Task: estimate the revPBE result for Li4GeS4 (lithium orthothiogermanate) in Pnma, orthorhombic.
Answer: E_form -1.04 eV per atom